Computed values

With LDA, we obtain for polar orthorhombic Hf₀.₅Zr₀.₅O₂ with Si substituting for 6.25% of the cations ((001)-oriented film at -2% epitaxial strain, biaxial, one Hf₁₅Zr₁₅Si₂O₆₄ special quasirandom structure, uniform switching through the t-phase) (remark: not checked against measurements) a switching barrier E_b of 49.7 meV per formula unit, a relative energy of the reversed state (initial state = 0, dopants not redistributed) of 13.2 meV per formula unit and a switched charge density along c divided by two (P_s) of 53.1 μC/cm2.

With PBEsol, we obtain for polar orthorhombic (Pca21) ZrO2 with Mn on 3.12% of the cation sites and compensating vacancies on 1.56% of the O sites (stress-free, one quasi-random Zr31MnO63 cell, lowest unconstrained path found for polarization reversal in 32 formula units) (remark: not checked against measurements) a switching barrier E_b of 29.8 meV per formula unit.

Calculations on the polar Pca2₁ phase of Hf₀.₅Zr₀.₅O₂ with 12.5 cat.% Al and F on 6.25% of anion sites (stress-free, single Hf₁₄Zr₁₄Al₄O₆₀F₄ special quasirandom structure, collective polarization reversal through the nonpolar tetragonal intermediate) with PBEsol (remark: not checked against measurements; a more distorted form of the stress-free polar phase is lower; the tetragonal structure is distorted) yield a switching barrier E_b of 48.8 meV per formula unit, a relative energy of the reversed state (initial state = 0, dopants not redistributed) of 31.5 meV per formula unit and a switched charge density along c divided by two (P_s) of 37.7 μC/cm2.

With PBEsol, we obtain for wz-Al₀.₆₇Sc₀.₃₃N with Ge and compensating vacancies on 6.25% and 2.08% of the cation lattice sites, respectively (zero stress, one Al₂₈Sc₁₆Ge₃N₄₈ SQS supercell, best unconstrained minimum-energy path found for switching 48 f.u.) (remark: not checked against measurements) a switching barrier E_b of 59.7 meV per formula unit.

Calculations on Ca-doped polar orthorhombic HfO₂ (Pca2₁) with Ca on 3.12% of cation sites and charge-compensating vacancies on 1.56% of O sites (film orientation (111), biaxial strain +2%, one Hf₃₁CaO₆₃ SQS, switching path: uniform, polar ↔ spacer layer swap) with r2SCAN (remark: not checked against measurements; another path to the same state is lower) yield a switching barrier E_b of 45.3 meV per formula unit.

Calculations on (Ca, Ti)-codoped w-AlN with Ca on 4.17% and Ti on 4.17% of cation sites (cell relaxed to zero stress, single Al₄₄Ca₂Ti₂N₄₈ SQS, all units switched together via the layered hexagonal phase) with HSE06 on r2SCAN+rVV10 geometries (remark: not checked against measurements) yield a switching barrier E_b of 201.1 meV per formula unit.

With r2SCAN+rVV10, we obtain for wz-Al₀.₆₇Sc₀.₃₃N with Ge and compensating vacancies on 18.8% and 6.25% of the cation lattice sites, respectively (zero stress, one Al₂₀Sc₁₆Ge₉N₄₈ SQS supercell, best unconstrained minimum-energy path found for switching 48 f.u.) (remark: not checked against measurements) a switching barrier E_b of 51.8 meV per formula unit.

Calculations on Hf₀.₅Zr₀.₅O₂ (polar orthorhombic, No. 29) doped with Ga and Ta on 3.12% and 3.12% of the cation sites respectively (stress-free, single Hf₁₅Zr₁₅GaTaO₆₄ special quasirandom structure, collective polarization reversal through the nonpolar tetragonal intermediate) with PBEsol (remark: not checked against measurements) yield a switching barrier E_b of 45.0 meV per formula unit, a relative energy of the reversed state (initial state = 0, dopants not redistributed) of 0.4 meV per formula unit and a switched charge density along c divided by two (P_s) of 52.5 μC/cm2.

Calculations on Pb-doped polar orthorhombic HfO₂ (Pca2₁) with Pb on 3.12% of cation sites and charge-compensating vacancies on 1.56% of O sites (stress-free, single Hf₃₁PbO₆₃ special quasirandom structure, collective polarization reversal through the nonpolar tetragonal intermediate) with LDA (remark: not checked against measurements; the tetragonal structure is no minimum here, so the path may pass by others) yield a switching barrier E_b of 77.5 meV per formula unit, a relative energy of the reversed state (initial state = 0, dopants not redistributed) of 40.8 meV per formula unit and a switched charge density along c divided by two (P_s) of 52.0 μC/cm2.

Calculations on Hf₀.₇₅Zr₀.₂₅O₂, polar orthorhombic phase (Pca21) (zero stress, one Hf₂₄Zr₈O₆₄ SQS supercell, best unconstrained minimum-energy path found for switching 32 f.u.) with HSE06 on r2SCAN+rVV10 geometries (remark: not checked against measurements) yield a switching barrier E_b of 69.5 meV per formula unit.

With PBEsol, we obtain for the polar o-phase of HfO₂ (Pca2_1) with Sn substituting 6.25% of the cations and 1.56% of the O sites left vacant without charge compensation (zero stress, one Hf₃₀Sn₂O₆₃ SQS supercell, best unconstrained minimum-energy path found for switching 32 f.u.) (remark: not checked against measurements; the path passes a structure below both polar states; the saddle is unconfirmed; a path that begins at a vacancy wasn't tried) a switching barrier E_b of 63.9 meV per formula unit.

Calculations on polar orthorhombic HfO₂ with Ce substituting for 9.38% of the cations (zero stress, one Hf₂₉Ce₃O₆₄ SQS supercell, best unconstrained minimum-energy path found for switching 32 f.u.) with LDA (remark: not checked against measurements) yield a switching barrier E_b of 56.1 meV per formula unit.

Calculations on w-AlN:Sc with Sc at 25% of cation sites ((0001) film, -1% biaxial strain, one Al₃₆Sc₁₂N₄₈ SQS, lowest-barrier unconstrained switching path found, 48 f.u.) with HSE06 on r2SCAN+rVV10 geometries (remark: not checked against measurements) yield a switching barrier E_b of 79.5 meV per formula unit.

Calculations on polar orthorhombic HfO₂ with Ti substituting for 12.5% of the cations (stress-free, single Hf₂₈Ti₄O₆₄ special quasirandom structure, collective polarization reversal through the nonpolar tetragonal intermediate) with PBEsol (remark: not checked against measurements; the tetragonal structure is distorted) yield a switching barrier E_b of 64.5 meV per formula unit, a relative energy of the reversed state (initial state = 0, dopants not redistributed) of 2.1 meV per formula unit and a switched charge density along c divided by two (P_s) of 55.2 μC/cm2.

Calculations on Ba-doped polar orthorhombic ZrO₂ (Pca2₁) with Ba on 3.12% of cation sites and charge-compensating vacancies on 1.56% of O sites ((001) film, +2% biaxial strain, one Zr₃₁BaO₆₃ SQS, lowest-barrier unconstrained switching path found, 32 f.u.) with r2SCAN (remark: not checked against measurements; the path passes a structure below both polar states; its saddle is one of uniform reversal) yield a switching barrier E_b of 17.1 meV per formula unit.

With LDA, we obtain for Ca-doped polar orthorhombic ZrO₂ (Pca2₁) with Ca on 3.12% of cation sites and charge-compensating vacancies on 1.56% of O sites ((001)-oriented film at +1% epitaxial strain, biaxial, one Zr₃₁CaO₆₃ special quasirandom structure, uniform switching through the t-phase) (remark: not checked against measurements) a switching barrier E_b of 30.9 meV per formula unit, a relative energy of the reversed state (initial state = 0, dopants not redistributed) of 11.6 meV per formula unit and a switched charge density along c divided by two (P_s) of 48.6 μC/cm2.

Calculations on orthorhombic Pca2_1 Hf₀.₅Zr₀.₅O₂ with Gd and Ti on 6.25% and 3.12% of the cation sites and compensating V_O on 1.56% of the O sites (σ = 0, one Zr₁₅Hf₁₄Gd₂TiO₆₃ SQS supercell, coherent polarization reversal with polar/spacer layer exchange) with r2SCAN+rVV10 (remark: not checked against measurements) yield a switching barrier E_b of 31.8 meV per formula unit, a relative energy of the reversed state (initial state = 0, dopants not redistributed) of 8.0 meV per formula unit and a switched charge density along c divided by two (P_s) of 48.0 μC/cm2.

Calculations on polar orthorhombic (Pca21) Hf0.5Zr0.5O2 ((001) film at 0% biaxial strain, one quasi-random Hf16Zr16O64 cell, lowest unconstrained path found for polarization reversal in 32 formula units) with PBEsol (remark: not checked against measurements) yield a switching barrier E_b of 32.4 meV per formula unit.

Calculations on Gd-doped polar orthorhombic Hf₀.₅Zr₀.₅O₂ (Pca2₁) with Gd on 6.25% of cation sites and charge-compensating vacancies on 1.56% of O sites ((111)-oriented film at +2% epitaxial strain, biaxial, one Hf₁₅Zr₁₅Gd₂O₆₃ special quasirandom structure, uniform switching through the t-phase) with r2SCAN+rVV10 (remark: not checked against measurements; the tetragonal structure is distorted) yield a switching barrier E_b of 35.3 meV per formula unit, a relative energy of the reversed state (initial state = 0, dopants not redistributed) of 14.9 meV per formula unit, a switched charge density along c divided by two (P_s) of 43.2 μC/cm2 and an out-of-plane spontaneous polarisation of 24.5 μC/cm2.

Calculations on Sc-doped polar orthorhombic ZrO₂ (Pca2₁) with Sc on 6.25% of cation sites and charge-compensating vacancies on 1.56% of O sites (biaxially strained (-1%) (001) film, single Zr₃₀Sc₂O₆₃ SQS, coherent polarization reversal, O-crossing path through Pbcm (cation planes traversed)) with r2SCAN+rVV10 (remark: not checked against measurements) yield a switching barrier E_b of 131.9 meV per formula unit, a relative energy of the reversed state (initial state = 0, dopants not redistributed) of 1.4 meV per formula unit and a switched charge density along c divided by two (P_s) of 65.7 μC/cm2.

With r2SCAN+rVV10, we obtain for polar orthorhombic (Pca21) Hf0.5Zr0.5O2 with Y on 6.25% of the cation sites, Ge on 3.12% of the cation sites and compensating vacancies on 1.56% of the O sites (stress-free, one quasi-random Zr15Hf14Y2GeO63 cell, uniform polarization reversal with oxygen crossing the cation planes, through Pbcm) (remark: not checked against measurements) a switching barrier E_b of 140.7 meV per formula unit, a relative energy of the reversed state (initial state = 0, dopants not redistributed) of 9.1 meV per formula unit and a switched charge density along c divided by two (P_s) of 69.6 μC/cm2.

With r2SCAN, we obtain for w-AlN:Sc with Sc at 41.7% of cation sites ((0001) film, +3% biaxial strain, one Al₂₈Sc₂₀N₄₈ SQS, lowest-barrier unconstrained switching path found, 48 f.u.) (remark: not checked against measurements) a switching barrier E_b of 25.9 meV per formula unit.

Calculations on polar orthorhombic ZrO₂ with Ti substituting for 6.25% of the cations (biaxially strained (-1%) (001) film, single Zr₃₀Ti₂O₆₄ SQS, coherent polarization reversal, O-crossing path through Pbcm (cation planes traversed)) with HSE06 on r2SCAN+rVV10 geometries (remark: not checked against measurements) yield a switching barrier E_b of 143.8 meV per formula unit.

With r2SCAN, we obtain for w-AlN:B with B at 6.25% of cation sites (zero stress, one Al₄₅B₃N₄₈ SQS supercell, best unconstrained minimum-energy path found for switching 48 f.u.) (remark: not checked against measurements) a switching barrier E_b of 81.8 meV per formula unit.

Calculations on Sr-doped polar orthorhombic ZrO₂ (Pca2₁) with Sr on 3.12% of cation sites and charge-compensating vacancies on 1.56% of O sites ((111) film, +3% biaxial strain, one Zr₃₁SrO₆₃ SQS, lowest-barrier unconstrained switching path found, 32 f.u.) with r2SCAN+rVV10 (remark: not checked against measurements) yield a switching barrier E_b of 11.6 meV per formula unit.

With PBEsol, we obtain for O-deficient orthorhombic Pca2_1 Hf₀.₂₅Zr₀.₇₅O₂ with uncompensated vacancies on 1.56% of the O sites (zero stress, one Zr₂₄Hf₈O₆₃ SQS supercell, best unconstrained minimum-energy path found for switching 32 f.u.) (remark: not checked against measurements; a path that begins at a vacancy wasn't tried) a switching barrier E_b of 48.0 meV per formula unit.

With r2SCAN, we obtain for w-Al₀.₆₇Sc₀.₃₃N:Ga with Ga at 16.7% of cation sites (zero stress, one Al₂₄Sc₁₆Ga₈N₄₈ SQS supercell, best unconstrained minimum-energy path found for switching 48 f.u.) (remark: not checked against measurements) a switching barrier E_b of 67.9 meV per formula unit.

With r2SCAN, we obtain for polar orthorhombic Hf₀.₅Zr₀.₅O₂ with Ti substituting for 18.8% of the cations (zero stress, one Hf₁₃Zr₁₃Ti₆O₆₄ SQS supercell, best unconstrained minimum-energy path found for switching 32 f.u.) (remark: not checked against measurements) a switching barrier E_b of 21.1 meV per formula unit.

With LDA, we obtain for ZrO₂, polar orthorhombic phase (Pca21) ((001) film, ε_xx = ε_yy = -1%, lowest unconstrained switching pathway found, 32 f.u. switched) (remark: not checked against measurements) a switching barrier E_b of 31.7 meV per formula unit.

Calculations on Lu-doped polar orthorhombic Hf₀.₅Zr₀.₅O₂ (Pca2₁) with Lu on 6.25% of cation sites and charge-compensating vacancies on 1.56% of O sites (stress-free, single Hf₁₅Zr₁₅Lu₂O₆₃ special quasirandom structure, collective polarization reversal through the nonpolar tetragonal intermediate) with r2SCAN+rVV10 (remark: not checked against measurements) yield a switching barrier E_b of 45.6 meV per formula unit, a relative energy of the reversed state (initial state = 0, dopants not redistributed) of 10.8 meV per formula unit and a switched charge density along c divided by two (P_s) of 49.3 μC/cm2.

Calculations on w-Ga₀.₇₅Sc₀.₂₅N:B with B at 12.5% of cation sites (zero stress, one Ga₃₀Sc₁₂B₆N₄₈ SQS supercell, best unconstrained minimum-energy path found for switching 48 f.u.) with PBEsol (remark: not checked against measurements) yield a switching barrier E_b of 57.9 meV per formula unit.

With r2SCAN+rVV10, we obtain for orthorhombic Pca2₁ ZrO₂ with Ce on 12.5% of cation sites, the dopants ordered in consecutive neighbouring cation planes perpendicular to the polar phase's a axis (stress-free Zr₂₈Ce₄O₆₄ supercell, uniform ferroelectric switching through the tetragonal phase) (remark: not checked against measurements) a switching barrier E_b of 25.3 meV per formula unit, a relative energy of the reversed state (initial state = 0, dopants not redistributed) of -0.1 meV per formula unit and a switched charge density along c divided by two (P_s) of 50.1 μC/cm2.